Calculated properties

Ga impurity at the Σ9 (221)[1-10] symmetric tilt grain boundary in face-centered cubic Cu (substituting on the most open Cu site, one solute atom per 0.77 nm²) was studied in DFT (r2SCAN) (remark: this method missed its lab check), where its segregation energy from a substitutional site in bulk Cu (negative if bound) equals -0.04 eV.